- amorphous Al2O3 surface at a coverage of 7.2 OH per nm², Al atom (bonded to C and 2 Cl, and to O of the surface) of intact adsorbed AlMeCl2, adsorption density 0.90 nm⁻²: PBEsol ΔSCF on r²SCAN+rVV10 geometries (remark: its lab check passed, but had no case like this; one small patch, and a learned potential made the glass; the surface is metastable, as it has a lower form; its calibration, in a metal, may not carry over) Al 2p3/2 binding energy (referenced to the vacuum level of the adsorbate-free surface, calibrated to one measured line) 79.35 eV